DFT results

DFT (r2SCAN) predicts that the silver palladium oxide Ag₂PdO₂ (Immm) (biaxial ε∥ = +1%, (010) plane) has a strain energy of 1.015 meV per atom and a direction-averaged in-plane stress σip (positive for tension) of 1.378 GPa.
PET-OMAD-S (machine-learned potential) predicts that the magnesium ruthenium palladium germanide Mg₃RuPd₂Ge₃ (P6̄2m) (remark: without LO-TO splitting) has a highest-frequency Γ mode without LO–TO splitting of 276 cm^-1.
DFT-LDA gives ScRhPtSn intermetallic (I4̄m2) (+4.5% equibiaxial strain in (110), other strain components zero) a calculated bandgap energy of 0.0 eV.
DFT (r2SCAN) gives Ac₂SeTeF₂ (P3̄m1) a C13 of 39.77 GPa, a C33 of 104.7 GPa, a C44 of 41.88 GPa, a Hill-averaged Poisson ratio of 0.265, an aggregate compressional wave velocity VP of 4.051 km s⁻¹ and a vt (polycrystal) of 2.291 km s⁻¹.
DFT (r2SCAN) predicts that the indium cobalt nickel selenide InCo₄NiSe₈ (F4̄3m) has a K0 of 97 GPa.
SevenNet-0 (machine-learned potential) predicts that ZnHg₄Se₂Te₃ (C2/m) has a formation energy per atom of -0.1 eV/atom.
r2SCAN+SOC predicts that LaY3Ag2 (P4/mmm) (+3.6% uniaxial strain along [110]) has a mean density of states in a window of roughly ±0.2 eV centred on EF of 1.046 states/eV per atom, a strain energy of 6.500 meV per atom and a uniaxial stress (+ tensile, − compressive) of 2.050 GPa.
PET-OMat-S (machine-learned potential) gives SnAu (R-3m) a formation energy per atom of -0.2 eV/atom. When SnAu (nickel arsenide structure, P63/mmc) is measured, the formation enthalpy is -31 kJ/mol.
hybrid DFT (HSE06) gives the aluminum gallium nitride AlGa₃N₄ (Amm2) a calculated bandgap energy of 3.6 eV. Experimentally, Al0.25Ga0.75N (alloy, amorphous) has an optical gap of 4.1 eV (film, from transmission cutoff near 300 nm, UV-visible transmission).
HSE06+D3(BJ) gives C6Cl4F8N2O6 (P-1) a calculated smallest valence-to-conduction band gap at the same k-point of 5.752 eV.
GFN1-xTB (tight binding) gives boron phosphide (P6₃/mmc) (biaxial ε∥ = -1.5%, (0001) plane) a calculated bandgap energy of 0.8 eV. In experiments on unstrained BP (zinc blende, F-43m), the band gap is 2.0 eV.
mBEEF predicts that Mg₇Se₅Te₂ (R3m) (uniaxial strain ∥ [112̄0]: +1%) has a calculated bandgap energy of 2.6 eV.